Calculated properties

[RPBE//rev-vdW-DF2] elementary step Si2H6_ad → 2 SiH3_ad on Ru(0001) with a Si precoverage of 11.8 × 10¹⁴ atoms/cm², 1.02 nm² cell (remark: the surface itself rearranges; the layer rearranges into a lower form than its reference; the layer has a lower arrangement that the search missed; a lower path, on which other bonds change too, may exist): activation energy of the reverse reaction from the separately adsorbed products = 2.51 eV
[LAK on r²SCAN geometries] amorphous InGaZnO4 quenched at 270 K/ps, O atom (bonded to 2 In and 1 Ga; 2.89 Å from the defect) at interstitial H (charge -1; as a hydroxyl; nearest metals Zn at 2.5 Å, Ga at 2.6 Å, Zn at 2.6 Å, Ga at 2.8 Å and In at 2.8 Å) (remark: such values missed their lab check; a learned potential made the glass; it may ionize in a larger cell; metals trap two of the electrons, and in HSE06 such forms are almost never as stable as charge +1): C_Q (e²qQ/h) of ¹⁷O = 3.35 MHz
[r²SCAN+rVV10] monoclinic As2Se3 (space group P21/c), Zn on As's site, on the 4e site with 3 Se neighbours at a mean 2.42 Å: Bader charge on Zn for defect charge state q = +3 = 0.83 e, Bader charge on Zn for defect charge state q = +1 = 0.81 e, Bader charge on Zn for defect charge state q = -1 = 0.78 e
[HSE06 on r²SCAN geometries] amorphous InGaO_x (In/Ga = 2/1), O atom (bonded to 2 In and 1 Ga; 2.83 Å from the defect) (the higher in coupling of 2 such) at an O vacancy (charge 0; the missing O was bonded to 3 In and 1 Ga; nearest metals In at 1.7 Å, In at 2.0 Å, Ga at 2.2 Å, In at 2.7 Å and Ga at 3.3 Å) (remark: such values missed their lab check; a learned potential made the glass; includes a lasting rearrangement of the glass): C_Q (e²qQ/h) of ¹⁷O = 5.59 MHz
[harmonic transition-state theory on rev-vdW-DF2] decomposition of adsorbed SiN to N and Si adatoms over nickel/silicon-terminated NiSi(111) (remark: this method missed its lab check on barriers): log₁₀ of the forward rate constant kf (s⁻¹) at 200 °C = 4.4, log₁₀ of the forward rate constant kf (s⁻¹) at 300 °C = 5.9, log₁₀ of the forward rate constant kf (s⁻¹) at 400 °C = 7.0
[harmonic transition-state theory on RPBE//rev-vdW-DF2] the reaction MoOI3* → MoOI2* + I* on Mo(110) precovered with 14.3 Si per nm², 1.12 nm² cell: log₁₀ of the forward rate constant kf (s⁻¹) at 200 °C = 7.8, log₁₀ of the forward rate constant kf (s⁻¹) at 300 °C = 8.5, log₁₀ of the forward rate constant kf (s⁻¹) at 400 °C = 9.1
[ωB97M-V//r²SCAN+rVV10] OH-terminated amorphous SiO2 (4.1 OH nm⁻²), (2,4-dimethylpentadienyl)(ethylcyclopentadienyl)ruthenium adsorbed on a full inhibitor layer of butylphosphonic acid (bound by BuPO3H2 + OH* → PC4H10O3* + H2O; 3.4 per nm²), less one molecule per cell,, 1.45 nm² cell (remark: not checked against measurements; one patch of a glass that a learned potential made; the slab has a lower form): molecular ΔE_ads (negative for binding) = -1.07 eV
[DFT-PBEsol] tetragonal (P42/nmc) Hf0.5Zr0.5O2 with Ba on 3.12% of the cation sites and compensating vacancies on 1.56% of the O sites, clamped to the polar phase's (001) plane at -2% biaxial strain, in its own lowest orientation, one quasi-random Zr16Hf15BaO63 cell (remark: not checked against measurements; the tetragonal cell is distorted, and is tetragonal only on average): mean optical dielectric constant = 5.35
[harmonic transition-state theory on optB88-vdW//rev-vdW-DF2] reaction Rh(cod)(Cp)* → Rh(Cp)* + cod* on Rh(111) precovered with 5.1 O per nm², 1.57 nm² cell, cod: 1,5-cyclooctadiene (remark: the same calculation in rev-vdW-DF2 missed its lab check on clean surfaces' barriers; any barrier to entering the layer is left out; DFT didn't follow the whole path; may be too fast, as any rise to the separated fragments isn't counted): log10 γ (reaction probability per gas-phase collision with the surface, no blocking by the layer, 300 °C) = -4.8
[RPBE] ZrO2 (zirconia) (space group No. 137), tetragonal structure, in shear on (010) along [100], other stresses relaxed (remark: past the first instability in r2SCAN): shear component of the Cauchy stress at an imposed shear strain of 10.5% = 13.4 GPa, shear component of the Cauchy stress at an imposed shear strain of 12.2% = 14.9 GPa, shear component of the Cauchy stress at an imposed shear strain of 13.1% = 15.5 GPa, shear component of the Cauchy stress at an imposed shear strain of 14% = 15.3 GPa, shear component of the Cauchy stress at an imposed shear strain of 17.5% = 8.60 GPa
[harmonic transition-state theory on optB88-vdW//rev-vdW-DF2] the reaction SiH3I* → SiH3* + I* on Co/Si-terminated CoSi(100) (remark: the same calculation in rev-vdW-DF2 missed its lab check on barriers; it probably has a faster way to split): log₁₀ of the forward rate constant kf (s⁻¹) at 200 °C = 9.7, log₁₀ of the forward rate constant kf (s⁻¹) at 300 °C = 10.2, log₁₀ of the forward rate constant kf (s⁻¹) at 400 °C = 10.6, log10 of the backward rate constant in site⁻¹ s⁻¹ at 300 °C and unit coverages = 9.9, log10 of the reaction probability per incident gas molecule at 300 °C = 0.0
[r²SCAN ΔSCF on r²SCAN+rVV10 geometries] clean Au(111), surface Au atom (bonded to 12 Au; 2.4 Å below the surface's top heavy atom; one of 16 alike) (remark: the real surface's full reconstruction is left out): Au 4f7/2 BE (vs. EF, one-point calibration to experiment) = 83.83 eV, Au 4f7/2 core-level shift with respect to the substrate line = -0.11 eV, Au 4f7/2 initial-state shift vs. the substrate line = -0.11 eV, Au 4f7/2 core-level shift from the substrate line (final-state part only) = 0.00 eV
[rev-vdW-DF2] SiH3CH3 adsorbed on Si-terminated IrSi(011) (axes b < a < c) precovered with 3.2 (Cp) per nm², 1.57 nm² cell (remark: this method missed its lab check on clean surfaces): chemisorption or physisorption energy (negative if bound) = -0.31 eV
[optB88-vdW//rev-vdW-DF2] CH3C(CH)NH2(a) → CH3C(C)NH2(a) + H(a) on the Co(0001) facet (remark: not checked against measurements): reaction energy relative to isolated adsorbed species, without coadsorbate interactions = -0.08 eV
[transition-state theory on r²SCAN+rVV10] a-Si3N4 slab terminated by NH2 (4.3 nm⁻²) and NH (4.3 nm⁻²), RuO4 adsorbed on a full inhibitor layer of methanesulfonic acid (bound by MeSO3H + NH2* → CH3SO3* + NH3; 3.4 per nm²), 1.16 nm² cell (remark: not checked against measurements; one patch of a glass that a learned potential made; the slab has a lower form; with estimated vibrations): Arrhenius activation energy of molecular desorption at 250 °C = 0.52 eV, log10(A_des / s⁻¹) for molecular desorption at 250 °C = 15.4, log10 of the molecular desorption rate constant in s⁻¹ at 150 °C = 9.2, log10 of the molecular desorption rate constant in s⁻¹ at 250 °C = 10.4, log10 of the molecular desorption rate constant in s⁻¹ at 350 °C = 11.2
[r²SCAN + Kubo-Greenwood on PBEsol geometries] Al2Ti (space group Cmmm), randomly placed Ti atoms on Al sites, 6.2 per 100 lattice sites, or 9% of the Al sites, atoms at rest, averaged over directions (remark: not checked against measurements; run without spin, though such a defect may be magnetic): residual resistivity ρ0 = 131 μΩ·cm, ratio of residual resistivity ρ0 to defect content = 21 μΩ cm per % of sites
[r²SCAN on r²SCAN+rVV10 geometries] amorphous phase of HfSiO4, reaction Hf-O + HCl → Hf-Cl + H-O of one molecule with one Hf-O bond, at one 2.16 Å bond picked as typical, with the attacked Hf bonded to 7 O, and the leaving O to 1 Si and 2 Hf at angles of 91° and 137° to the bond (remark: not checked against measurements; a learned potential made the glass; the search is unsure in glasses with a metal): energy of the unreacted molecule adjacent to the bond vs. the isolated molecule and guest-free glass = 0.32 eV
[vdW-DF2] Ru(EtCp)2 adsorbed on bare RuAl(110), coverage 1.00 per nm², intact (remark: partly dissociated, with a bond stretched by over 18%; at best metastable, as a reacted form is lower in r2SCAN+rVV10): shortest bond from adsorbate Ru to surface Al = 2.58 Å
[r²SCAN+rVV10] 5-atom titanium cluster on an unsupported MoS2 monolayer with one out of 16 upper-layer S atoms missing, lowest heaped or upright form: shortest Ti-Ti bond length in the cluster = 2.42 Å, distance to the nearest surface S atom = 2.26 Å, cluster net charge from Bader analysis = 2.95 e, Hirshfeld net spin population N↑ − N↓ of the cluster = 5.5 μ_B, adhesion energy of the cluster to the support, without cluster relaxation energy (positive = attractive) = 9.05 eV
[transition-state theory on r²SCAN+rVV10 (no better than guessing on published processes)] Cu2O(100) representing native copper oxide (bridging OH density 5.6 nm⁻²) versus a-SiO2 (OH density 4.1 nm⁻²), initial uptake of Hf(NO3)4 with no inhibitor, precursor at 10 Pa (remark: this method missed its lab check on sticking probabilities; first steps on ideal surfaces, not a film's selectivity; one patch of a glass that a learned potential made; the limits are for a further step that takes 1 s or no time; the slab has a lower form; this approach missed its lab check on selectivity): lower bound on log10 of the oxidized Cu:SiO2 uptake-rate ratio at 150 °C = 0.0, upper bound on log10(rox-Cu/r_SiO2) at 150 °C = 1.8
[HSE06 on r²SCAN geometries] GaAs (gallium arsenide) (space group No. 216), substitutional Si on the Ga site at the As-core 30° Shockley partial, Burgers vector 1/6⟨112⟩, line along ⟨110⟩, glide plane (111), core structure: glide set, with its core atoms paired along the line, one defect per 16.0 Å of line (remark: the same calculation in r2SCAN missed its lab check in Si; includes the potential of a charged line, which depends on the cell): segregation energy to the dislocation for charge state +1, sign chosen so that positive means attraction = 0.08 eV
[scalar-relativistic r²SCAN] an isolated pair of neutral Br and Pt atoms, lowest electronic state found, relative to the separate atoms (remark: not checked against measurements; lacks spin-orbit coupling, which matters here): interaction energy at a separation of 1.8 Å = 0.743 eV, interaction energy at a separation of 2 Å = -2.448 eV, interaction energy at a separation of 2.2 Å = -3.288 eV
[binary-encounter-Bethe (BEB) theory on Hartree-Fock orbitals with an ωB97M-V threshold] gaseous CH2FO, name: fluoromethoxy radical: maximum total electron ionization cross section σ_max = 4.45 Å²
[DFT-r2SCAN] Ge (space group Fd-3m), Cu on Ge's site at the 90° Shockley partial, Burgers vector 1/6⟨112⟩, line along ⟨110⟩, glide plane (111), core structure: glide set, with the double-period reconstruction, one defect per 16.1 Å of line (remark: this method missed its lab check in Si): dislocation binding energy with the Fermi level at the middle of the band gap, positive if attractive, defect charge -2 in the bulk and -1 at the dislocation core = 1.12 eV, segregation energy to the dislocation for charge state -1, sign chosen so that positive means attraction = 1.04 eV
[r²SCAN+rVV10] Sr2HfO4 (Ruddlesden-Popper), (001) film at -2% biaxial strain, space group Pbca (remark: not checked against measurements): effective coordination number of Hf = 6, largest hafnium shift from the ideal position = 0.00 Å, largest oxygen shift from the ideal position = 0.40 Å
[DFT-HSE06] double vacancy of adjoining W and S sites in an unsupported 2H-phase WS2 monolayer (remark: a charge is only barely stable; such values missed their lab check): (2−/−) charge transition level above the VBM = 2.31 eV, (2−/−) charge transition level below the CBM = 0.05 eV, absolute (-1/-2) transition level (vacuum level = 0) = -3.80 eV
[DFT-PBEsol] 180° domain wall on the (110) plane of Pca2_1 Hf0.5Zr0.5O2, a twin that exchanges a and b, by the operation (b,a,-c), cations ordered in planes that alternate along c (remark: not checked against measurements): domain-wall energy = 484.4 mJ/m², rigid-wall hopping barrier for one step, O staying in its cation tetrahedron = 99.5 mJ/m², change in polarization across the wall, with oxygen staying in its cation tetrahedron = 108.8 μC/cm²
[r²SCAN with HSE06 band edges] B4C (boron carbide) (space group No. 8), carbon-site chlorine (Cl_C), on the 2a site with 4 B neighbours at a mean 1.56 Å (remark: a further charge may be stable): most positive stable charge state = 3 e
[DFT-PBEsol] wurtzite-type Zn0.67Mg0.33O with calcium substituted on 8.33% of the cation sites, stress-free, one quasi-random Zn28Mg16Ca4O48 cell (remark: not checked against measurements): a-axis lattice parameter = 3.292 Å, unit-cell edge c = 5.184 Å
[scalar-relativistic PBE0] isolated neutral B–C atom pair, lowest electronic state found, relative to the separate atoms (remark: not checked against measurements): interaction energy at a separation of 1.2 Å = -2.928 eV
[r²SCAN+rVV10] hydroxylated m-HfO2(-111) (2.3 nm⁻² terminal OH, 2.3 nm⁻² bridging OH) with 6.1 nm⁻² adsorbed HCl, removal of one surface atom as HfCl4(g), 1.31 nm² cell (remark: not checked against measurements; an upper bound): removal energy at the easiest site found, with any ligands taken from the surface = 5.93 eV
[optB88-vdW//rev-vdW-DF2] the reaction SiH4* + Cl* → SiH3* + HCl* on Si-terminated CoSi2(111) (remark: the same calculation in rev-vdW-DF2 missed its lab check; an adsorbed state has a lower form, perhaps behind a barrier; only an estimate, as no saddle converged): reaction barrier referenced to the separately adsorbed reactants = 0.52 eV